Computed values

| Crystal | Symmetry | Functional | Bulk modulus [GPa] |
|---|---|---|---|
| Cd$_6$Se$_3$Te$_4$Zn | No. 8 | PET-OMat-S (machine-learned potential) | 39 |
| InMg$_2$Pt$_2$Zn | No. 115 | r2SCAN | 92 |